baddeleyite (O₂Zr), Au_Zr center, M_tot = 1 μ_B at q = -4, M_tot = 0 μ_B at q = -5 | DD-r2SCAN (remark: it has rearranged away from the named sites; one charge is never the lowest (negative U); an unsure charge correction) | mass-weighted displacement ΔQ between the charge states (-4/-5): 4.82 amu^½ Å | largest displacement of an atom between the charge states (-4/-5): 0.38 Å
4H-SiC [P63mc], B on C's site next to P on Si's site, 4H polytype, charge +1, spin 1/2, on the quasi-cubic site of C and the quasi-cubic site of Si, about C1 symmetry, nucleus: Si with 3 C at 1.88 to 1.90 Å and 1 B at 1.95 Å, 1.95 Å from the atom with the most spin | HSE | net spin on the atom (in its Voronoi cell): 0.001 electrons | net s spin on the atom (in its PAW sphere): -0.002 electrons | net p spin on the atom (in its PAW sphere): -0.005 electrons | net d spin on the atom (in its PAW sphere): 0.006 electrons
nitrided SiO2 on the polar faces of 4H-SiC, added F atom (bonded to 1 C at 1.43 Å; 0.5 Å into the amorphous SiO2 from the interface at the C face (000-1) of 4H-SiC) at a C dangling bond (backed by three Si) with added F (charge 0; 0.2 Å into the 4H-SiC from the interface at the C face (000-1) of 4H-SiC) in a stack | r2SCAN ΔSCF on HSE06 geometries (remark: atoms' shifts narrowly missed their lab check; one small model of the interface) | core-level F 1s binding energy (from the valence band maximum of 4H-SiC, calibrated to one measured line): 684.78 eV
B₂Nb [P6/mmm], magnesium diffusion by exchange with a vacancy, Nb-site substitutional–vacancy pair, vacancy also on the Nb site | PBEsol on r2SCAN geometries (remark: not checked against measurements; activation energies built on it missed their lab check) | migration barrier (within the (001) plane): 6.52 eV | upper bound on the migration barrier (in all three dimensions): 8.88 eV | top of the highest hop in which the guest moves (above the lowest guest-vacancy pair): 2.89 eV
gaseous Ti(NEt2)4, name: tetrakis(diethylamido)titanium | binary-encounter-Bethe (BEB) theory on Hartree-Fock orbitals with an ωB97M-V threshold (remark: not checked against measurements) | total electron-impact ionization cross section at 8 eV: 0.379 Å² | total electron-impact ionization cross section at 10 eV: 1.45 Å² | total electron-impact ionization cross section at 12 eV: 2.85 Å² | total electron-impact ionization cross section at 15 eV: 7.02 Å² | total electron-impact ionization cross section at 20 eV: 18.7 Å² | total electron-impact ionization cross section at 30 eV: 36.5 Å²
a single Ag adatom on Zr(0001) | transition-state theory on RPBE with PBEsol's prefactor (remark: the same calculation in r2SCAN+rVV10 missed its lab check on barriers; the program warned about an electronic state; the slab's magnetism may be an artefact; only a scale, as the barrier is under 3 kT) | rate per path of hopping in the easiest direction (25 °C): 1.2e+11 s⁻¹ | rate per path of hopping in the easiest direction (100 °C): 2e+11 s⁻¹ | rate per path of hopping in the easiest direction (250 °C): 3.4e+11 s⁻¹ | rate per path of hopping in the easiest direction (400 °C): 4.7e+11 s⁻¹
near-interface H interstitial in Si₃N₄/Si(111), depth 2.4 Å in Si (interface 2), bonded to 1 Si in charge state +1 and to 1 Si in charge state -1 | HSE (remark: one site in one model) | net spin moment (charge state +1): 0.00 μB | length of the H atom's shortest bond, to Si (charge state +1): 1.524 Å | intrinsic atomic orbital (IAO) charge of the H atom (charge state +1): -0.14 e
individual Ta adatom on Pt(111) at +3% (tensile) in-plane biaxial strain | transition-state theory on PBEsol (remark: not checked against measurements) | rate per path of hopping in the easiest direction (25 °C): 150000 s⁻¹ | rate per path of hopping in the easiest direction (100 °C): 4.6e+06 s⁻¹ | rate per path of hopping in the easiest direction (250 °C): 2.2e+08 s⁻¹ | rate per path of hopping in the easiest direction (400 °C): 1.9e+09 s⁻¹